With DFT-r2SCAN, we obtain for the neutral point defect Va_Al in intermetallic CaGa₃Al [#107] (25 atoms per supercell) a mean radial displacement of the defect's first coordination shell (positive outward) of -0.290 Å and a largest host-atom relaxation distance of 0.311 Å.
Calculations on ZnTe (zinc telluride) [#166] with DD-r²SCANH yield a theoretical widest band gap in the vicinity of the Fermi level of 2.005 eV and a theoretical gap between the highest occupied and lowest unoccupied levels of 2.005 eV. Experiment gives ZnTe (F-43m) a band gap of 2.3 eV (bulk).
With DFT-PBEsol, we obtain for the (10-10) surface of Zr6AlAs2 [P-62m] (6.3 Å film) a work function φ of 3.65 eV.
With r²SCAN+rVV10, we obtain for Mo2STe3 [Pmn21] a cell volume per atom of 23.9 Å³ per atom.
Calculations on a nanosheet of AsSe₂ [#12] (N = 3 layers) with rVV10 yield a theoretical minimum direct energy gap of 0.735 eV.
Calculations on intermetallic HfCoSn [#190] with DFT-PBEsol yield a DOS within ~0.4 eV of E_F of 0.442 states/eV per atom.
With DFT-HSE06, we obtain for Ti2TaNbC4 [P4mm] a theoretical band gap of 0.00 eV.
With DFT-r2SCAN, we obtain for the neutral point defect Va_Pt (12-fold site) in platinum copper phosphide Pt₅CuP [#123] (28 atoms per supercell) a DOS within ~0.4 eV of E_F of 0.631 states/eV per atom.
With DFT-r2SCAN, we obtain for the point defect Co_Mg (site 2 of 2) in Mg₂SiO₄ (magnesium orthosilicate) [#164] (on 1 of 12 sublattice sites) a total spin magnetic moment of the cell of 3 μ_B and a largest single-site spin moment (m_max) of 2.618 μ_B.
Calculations on a slab model of the (001) surface of chromium zirconium sulfide Cr₂ZrS₄ (roughly 11 angstroms thick, using the ordered phase's crystallographic axes) with DFT (LDA) yield a DOS within ~0.2 eV of E_F of 0.597 states/eV per atom, a spin polarization ratio near the Fermi energy of 31.56 % and a largest single-site spin moment (m_max) of 2.674 μ_B.
With DFT-HSE06, we obtain for Ag₂TeS₃ [#9] a theoretical band gap of 2.50 eV.
Calculations on an intermetallic NiAu₂Sn₄(001) slab [#12] (11.5 Å slab) with DFT-r2SCAN yield a surface energy σ of 0.89 J m⁻².
With DFT-r2SCAN, we obtain for an intermetallic Pt₃Ni₄(010) slab [#71] (7.1 Å slab) a surface energy σ of 2.29 J m⁻².
With DFT-HSE06, we obtain for the (110) face of lead sulfide Pb₆S₅ [#12] (17.6 Å slab) a work function φ of 2.99 eV.
With DFT-PBEsol, we obtain for the point defect Cl_Se (6-fold site) in barium copper selenide BaCu₄Se₃ [#63] (on 1 of 12 sublattice sites) a DOS within ~0.4 eV of E_F of 0.159 states/eV per atom.
With DFT-PBEsol, we obtain for the (110) face of VO₂ (vanadium dioxide) [#63] (9.3 Å slab) a net magnetic moment μ of 0.33 μB/atom.
With DFT-r2SCAN, we obtain for the point defect S_N (next to 2 Ge) in ZnY₂GeN₄ [#6] (on 1 of 16 sublattice sites) a unit cell dimension a of 5.288 Å, a unit cell dimension b of 3.598 Å, a c-axis length of 6.748 Å, an average of the 2 shortest interatomic distances from the doping site of 2.591 Å and a change in cell volume per atom of 2.435 %.
Calculations on the neutral point defect Va_K in cesium potassium gold antimonide CsK₂Au₃Sb₂ [#166] (relative to the pure elements, supercell of 32 atoms) with DFT-r2SCAN (remark: doubtful) yield a defect formation enthalpy ΔH_f of 1.81 eV.
With SCAN+rVV10, we obtain for the neutral point defect Al_Sc (site 3 of 4) in intermetallic Sc₉ZrAl₂ [#123] (relative to the pure elements, supercell of 24 atoms) (remark: doubtful: it includes the strain energy of another functional's geometry) a defect formation enthalpy ΔH_f of -0.57 eV.
With DFT-HSE06, we obtain for Al₃Ga₂BSb₄As₂ [#8] (remark: doubtful: it includes the strain energy of another functional's geometry) a Ga₂Al₃BAs₆–Ga₂Al₃BSb₆ mixing energy (Cm endmembers as reference) of 25.13 meV atom⁻¹.
Calculations on In8TeSeS2 [Cm] with DFT-HSE06 (remark: doubtful: it includes the strain energy of another functional's geometry) yield a formation enthalpy of -0.28 eV atom⁻¹.
With DFT-HSE06, we obtain for a GaBP₂(112̄0) slab [#156] (7.0 Å slab) a theoretical minimum direct energy gap of 2.010 eV.
With DFT-r2SCAN, we obtain for a neutral H interstitial in NiAuIn4 [P4/mmm] (24-atom cell) a DOS within ~0.4 eV of E_F of 0.346 states/eV per atom.
Calculations on anti-bixbyite magnesium nitride with SevenNet-l3i5 (machine-learned potential) yield a formation enthalpy of -0.78 eV atom⁻¹. When it is measured, the formation enthalpy is -461 kJ/mol (cubic).